{"compound": "SrCr2O4", "space_group": "P21/m", "method": "r²SCAN+U", "hole mass (along b) [m_e]": 2.5, "hole mass (along a) [m_e]": 4.1, "hole mass (normal to the ab plane) [m_e]": 48}
{"compound": "CoSb2O3Br2", "space_group": "P-1", "method": "HSE", "calculated band gap [eV]": 3.5}
{"compound": "Ni2Zn3Ge", "space_group": "Fd-3m", "method": "r²SCAN", "elastic constant (C11) [GPa]": 229, "elastic constant (C12) [GPa]": 96.5, "elastic constant (C44) [GPa]": 46.5}
{"compound": "Pd2Cu4Au3", "space_group": "C2/m", "method": "r²SCAN", "remark": "metallic, and in good metals electrons carry most of the heat", "bulk over shear modulus": 4.66, "longitudinal sound speed [km/s]": 3.94, "transverse sound speed [km/s]": 1.61, "mean sound speed [km/s]": 1.82, "Debye temperature [K]": 223, "minimum lattice thermal conductivity [W/(m K)]": 0.67}
{"compound": "La2AuSn", "space_group": "Amm2", "method": "r²SCAN", "interband ε2 (0.5 eV)": 35, "interband ε2 (0.75 eV)": 20, "interband ε2 (1 eV)": 20, "interband ε2 (1.25 eV)": 27, "interband ε2 (1.5 eV)": 22, "interband ε2 (2 eV)": 17}
{"compound": "Lu(NO3)(OH)2", "space_group": "P21", "method": "r²SCAN+rVV10", "volume [Å³/atom]": 9}
{"compound": "C10H16Cl3N5Os", "space_group": "C2/c", "method": "r²SCAN+rVV10", "hole mass (at 14° from a) [m_e]": 14, "hole mass (at 14° from the normal to the ab plane) [m_e]": 29}
{"compound": "PdPtCu3", "space_group": "C2/m", "method": "r²SCAN", "absorption of a small sphere in water (400 to 700 nm) [μm²/μm³]": 18, "absorption of a small sphere in water (700 to 1350 nm) [μm²/μm³]": 3.8}
{"compound": "Cu2HfSeS2", "space_group": "C2/m", "method": "r²SCAN", "bulk over shear modulus": 2.23, "longitudinal sound speed [km/s]": 3.68, "transverse sound speed [km/s]": 1.95, "mean sound speed [km/s]": 2.18, "Debye temperature [K]": 240, "minimum lattice thermal conductivity [W/(m K)]": 0.58}
{"compound": "AgOsCl2F6", "space_group": "Cmmm", "method": "r²SCAN+rVV10", "nearest neighbours (Os–F) [Å]": 1.88, "nearest neighbours (Cl–Cl) [Å]": 2.00, "nearest neighbours (Ag–F) [Å]": 2.30}
{"compound": "CsPt2Te3", "space_group": "R-3m", "method": "r²SCAN+rVV10", "formation energy [eV/atom]": -0.7}
{"compound": "MgPd6Ag3", "space_group": "P21/m", "method": "r²SCAN", "formation energy [eV/atom]": -0.2}
{"compound": "AgMnO2", "space_group": "C2/m", "method": "r²SCAN+U", "volume [Å³/atom]": 13}
{"compound": "Hf6CrSi2", "space_group": "P-62m", "method": "r²SCAN", "volume [Å³/atom]": 19}
{"compound": "Rb2Mg2InBr7", "space_group": "I4/mmm", "method": "r²SCAN+rVV10", "formation energy [eV/atom]": -1.6}
{"compound": "BaCu3Pd4O12", "space_group": "Im-3", "method": "r²SCAN", "Curie Weiss temperature [K]": -217}
{"compound": "C10H10MnN4O10", "space_group": "P21/c", "method": "r²SCAN+rVV10", "volume [Å³/atom]": 9}
{"compound": "C14H17ClN2OS2", "space_group": "P-1", "method": "r²SCAN+rVV10", "electron effective mass [m_e]": 18.00}
{"compound": "CrPd2Cu2", "space_group": "C2/m", "method": "r²SCAN", "volume [Å³/atom]": 14}
{"compound": "KNa2InF6", "space_group": "R3", "method": "r²SCAN", "formation energy [eV/atom]": -2.9}
{"compound": "Mn2Co2RhPtAl2", "space_group": "P-4m2", "method": "r²SCAN", "remark": "metallic, and in good metals electrons carry most of the heat", "bulk over shear modulus": 2.02, "longitudinal sound speed [km/s]": 5.69, "transverse sound speed [km/s]": 3.11, "mean sound speed [km/s]": 3.47, "Debye temperature [K]": 440, "minimum lattice thermal conductivity [W/(m K)]": 1.2}
{"compound": "Cu5O2(SeO3)2Cl2", "space_group": "P21/c", "method": "r²SCAN", "electron density of states mass [m_e]": 7.8, "effective density of conduction states at 300 K [per cm³]": 5.5e+20, "distance to the next conduction band of its spin [eV]": 0.01, "hole mass [m_e]": 15, "hole density of states mass [m_e]": 10, "effective density of valence states at 300 K [per cm³]": 8e+20}
{"compound": "ScNbMn4", "space_group": "R3m", "method": "r²SCAN", "site moments (Sc) [μB]": -0.33, "site moments (Nb) [μB]": -1.13}
{"compound": "Fr2RbInI6", "space_group": "Fm-3m", "method": "r²SCAN+rVV10", "nearest neighbours (In–I) [Å]": 2.90, "nearest neighbours (Rb–I) [Å]": 3.37, "nearest neighbours (Fr–I) [Å]": 4.44}
{"compound": "MgAu2F8", "space_group": "P21/c", "method": "GW (G₀W₀@r²SCAN)", "calculated band gap [eV]": 6.2}
{"compound": "Y3VO6", "space_group": "Cmc21", "method": "HSE", "sizes of the largest moments within atomic spheres (V) [μB]": 1.42}
{"compound": "Ag6AuGe", "space_group": "Amm2", "method": "r²SCAN", "volume [Å³/atom]": 17}
{"compound": "SrOs2F11", "space_group": "I4/mcm", "method": "r²SCAN", "effective density of valence states at 300 K [per cm³]": 3e+20, "distance to the next valence band of its spin [eV]": 0.00, "distance to the valence top of the other spin [eV]": 1.06}
{"compound": "GdIrSi", "space_group": "Pnma", "method": "r²SCAN", "volume [Å³/atom]": 18}
{"compound": "TlSr4Al2O9", "space_group": "I4/mmm", "method": "r²SCAN", "states at the Fermi level per eV per atom of its element (Tl 6s)": 0.007, "states at the Fermi level per eV per atom of its element (Tl 6p)": 0.016, "states at the Fermi level per eV per atom of its element (Sr 4d)": 0.014, "states at the Fermi level per eV per atom of its element (Al 3p)": 0.008, "states at the Fermi level per eV per atom of its element (O 2p)": 0.38}
{"compound": "BaCuIrO5", "space_group": "C2/c", "method": "r²SCAN+U", "electrons per atom (filled shells, O 2p)": 5.0, "band centre from the valence band top (filled shells, O 2p) [eV]": -3.39}
{"compound": "Ca2RhGe", "space_group": "Amm2", "method": "r²SCAN", "electrons per atom (filled shells, Rh 4d)": 8.8, "band centre from the Fermi level (filled shells, Rh 4d) [eV]": -2.19, "electrons per atom (filled shells, Ge 4s)": 1.6, "band centre from the Fermi level (filled shells, Ge 4s) [eV]": -8.70, "electrons per atom (filled shells, Ge 4p)": 3.6, "band centre from the Fermi level (filled shells, Ge 4p) [eV]": -2.53}